With HSE06, we obtain for Si substituting for As in Zr3CAs [Cmcm] (1 in 6) a substitution energy of 1.08 eV.
With HSE06, we obtain for a Hg-for-In substitution (Hg_In) in La2InGe2 [P4/mbm] (on 1 of 6 sublattice sites) (remark: doubtful: it includes the strain energy of another functional's geometry) a substitution energy of 0.18 eV.
Calculations on a Pb-for-Ag substitution (Pb_Ag) (site 1 of 2) in CoAg [P3m1] (on 1 of 18 sublattice sites) with PBEsol (remark: doubtful) yield a substitution energy of 1.10 eV.
Calculations on a P-for-S substitution (P_S) (site 2 of 5) in ordered SnPtS2.5Se1.5 [Pm] (on 1 of 10 sublattice sites) with MACE-MPA-0+D3(BJ) (machine-learned potential) yield a substitution energy of 1.23 eV.
With HSE06, we obtain for B substituting for C (site 3 of 5) in Nb2Si3C5 [P3m1] (1 in 20) a substitution energy of 0.89 eV.
With PET-OMat-S (machine-learned potential), we obtain for a Pt-for-Co substitution (Pt_Co) (next to 4 Al, 4 Co and 4 Ta) in Ta2Co3Al3 [P-4m2] (on 1 of 12 sublattice sites) a substitution energy of -1.07 eV.
Calculations on a Cs-for-K substitution (Cs_K) in K2LiScCl6 [I4/m] (on 1 of 10 sublattice sites) with PET-OMat-S+D3(BJ) (machine-learned potential) yield a substitution energy of -0.10 eV.
With GAM, we obtain for an Au-for-Ir substitution (Au_Ir) in Ti2IrSi2 [P4/mbm] (on 1 of 8 sublattice sites) (remark: doubtful: it includes the strain energy of another functional's geometry) a substitution energy of 1.97 eV.
Calculations on a Br-for-Se substitution (Br_Se) in Hf2SnS5Se [P3m1] (on 1 of 4 sublattice sites) with mBEEF (remark: doubtful: it includes the strain energy of another functional's geometry) yield a substitution energy of 0.11 eV.
With SevenNet-l3i5 (machine-learned potential), we obtain for a Sn-for-Ga substitution (Sn_Ga) in MnCu2Ga [P4/mmm] (on 1 of 8 sublattice sites) a substitution energy of 0.61 eV.
With SevenNet-0 (machine-learned potential), we obtain for a Co-for-Ni substitution (Co_Ni) (6-fold site) in Ti4Ni7Ge6 [Im-3m] (on 1 of 14 sublattice sites) a substitution energy of 0.12 eV.
Calculations on a La-for-Ti substitution (La_Ti) in cubic Laves phase TiCo2 (on 1 of 8 sublattice sites) with r²SCAN yield a substitution energy of 1.88 eV.
With r²SCAN, we obtain for a Mn-for-Ru substitution (Mn_Ru) in RuNi7 [Fm-3m] (on 1 of 4 sublattice sites) a substitution energy of -1.33 eV.
With PET-MAD-S 1.6 (machine-learned potential), we obtain for a P-for-C substitution (P_C) (6-fold site) in Al8C3N4 [R-3m] (on 1 of 9 sublattice sites) a substitution energy of 2.06 eV.
Calculations on Cl substituting for Se (next to 3 Zr) in ZrPtSe2Te2 [P3m1] (1 in 8) with r2SCAN+D3(BJ) yield a substitution energy of -0.42 eV.
Calculations on a Co-for-Ni substitution (Co_Ni) in Mn2Rh9Ni [P4/mmm] (on 1 of 4 sublattice sites) with PBEsol (remark: doubtful) yield a substitution energy of -0.06 eV.
Calculations on a Re-for-Mn substitution (Re_Mn) in MnPdCu4 [F-43m] (on 1 of 4 sublattice sites) with PET-OMat-S (machine-learned potential) yield a substitution energy of 1.69 eV.
With r²SCAN, we obtain for a Ge-for-N substitution (Ge_N) in Ag3NO3Se [R3c] (on 1 of 4 sublattice sites) a substitution energy of -0.12 eV.
Calculations on a S-for-B substitution (S_B) in YRh4B4 [P4_2/nmc] (on 1 of 16 sublattice sites) with N12 (remark: doubtful: it includes the strain energy of another functional's geometry) yield a substitution energy of 1.13 eV.
Calculations on a Hf-for-Ti substitution (Hf_Ti) in TiClI2 [Ama2] (on 1 of 8 sublattice sites) with r²SCAN (remark: doubtful: it includes the strain energy of another functional's geometry) yield a substitution energy of -1.09 eV.
With HSE06, we obtain for a C-for-N substitution (C_N) (next to 2 Al, 1 Ga and 1 In) in ordered In0.2Ga0.2Al0.6N [Cm] (on 1 of 15 sublattice sites) (remark: doubtful: it includes the strain energy of another functional's geometry) a substitution energy of 4.10 eV.
Calculations on a Zn-for-Cu substitution (Zn_Cu) (10-fold site) in Ir2Cu3Al5 [C2/m] (on 1 of 12 sublattice sites) with r2SCAN+SOC (remark: doubtful: it includes the strain energy of another functional's geometry) yield a substitution energy of 0.10 eV.
Calculations on a Sn-for-Ti substitution (Sn_Ti) in γ-TiAl [P4/mmm] (on 1 of 16 sublattice sites) with PBEsol yield a substitution energy of 0.80 eV.
Calculations on a Co-for-Pd substitution (Co_Pd) (next to 4 Mo and 8 Pd) in MgMoPd6 [P4/mmm] (on 1 of 24 sublattice sites) with PBEsol yield a substitution energy of 0.41 eV.